TaPt2(100) slab (Pnma) / r2SCAN / work function 4.90 eV
ScMoN2 (P63/mmc), (10-10) surface / r2SCAN / work function 3.66 eV
Pd2IrTe3(013) slab (Pnma) / r2SCAN / work function 4.89 eV
MnP-type nickel germanide(111) slab, spin polarisation off / r2SCAN / work function 4.66 eV